ωB97X-D3(BJ) gives the saddle point for the gas-phase MoOF4 + SiH(CH3)3 → MoH(O)F3 + SiF(CH3)3 ligand-exchange reaction (reaction path with spin multiplicity 1) a length of the breaking Mo–F bond of 2.07 Å, an order of the breaking molybdenum-fluorine bond from Mayer analysis of 0.41, a length of the breaking Si–H bond of 1.70 Å, an order of the breaking silicon-hydrogen bond from Mayer analysis of 0.36, a Mo···H separation in the nascent bond of 1.81 Å and a MBO of the forming Mo–H bond of 0.55.
ωB97X-D3(BJ) predicts that the product-side complex on the gas-phase ligand-exchange pathway from MoF6 + Al(CH3)2Cl to MoClF5 + Al(CH3)2F (spin-zero state) has a Mo-F bond length (bond that breaks during the reaction) of 2.11 Å, a Mayer bond order for the molybdenum–fluorine bond that undergoes cleavage in the reaction of 0.46, an Al-Cl bond length (bond that breaks during the reaction) of 3.53 Å, a Mayer bond order for the aluminum–chlorine bond that undergoes cleavage in the reaction of 0.00, a Mo–Cl distance (bond formed in the reaction) of 2.23 Å and a MBO(Mo–Cl) for the bond formed during the reaction of 1.31.
ωB97X-D3(BJ) predicts that the [MoF6···SiH(NH2)3]‡ transition state on the gas-phase pathway to MoHF5 + SiF(NH2)3 (singlet path; second reactant: a molecular model of a hydride on nitride; surface modeled: silicon nitride) has a length of the breaking Mo–F bond of 1.97 Å, an order of the breaking molybdenum-fluorine bond from Mayer analysis of 0.63, a length of the breaking Si–H bond of 1.63 Å, an order of the breaking silicon-hydrogen bond from Mayer analysis of 0.40, a Mo···H separation in the nascent bond of 1.80 Å and a MBO of the forming Mo–H bond of 0.53.
ωB97X-D3(BJ) predicts that gaseous MoF3Cl (name: chlorotrifluoromolybdenum) has a molybdenum–fluorine distance (centre to ligand) of 1.843 Å, a d(Mo–Cl) of 2.241 Å, an angle Cl-Mo-F of 105 deg and a F–Mo–F angle of 114 deg.